First-principles data

When the gas-phase reaction V(NtBu)(OtBu)3 → V(NtBu)(OtBu)2 + OtBu is calculated with PBE0-D3(BJ), the V-O bond length to the leaving ligand in the reactant is 1.762 Å, the total Mayer-Wiberg bond order to the leaving ligand is 0.92, the relaxed force constant of the breaking bond is 373 N/m, the total Bader charge of the departing ligand in the reactant complex is -0.53 e and the non-ZPE-corrected dissociation energy to fragments in their unrelaxed geometries is 390 kJ mol⁻¹.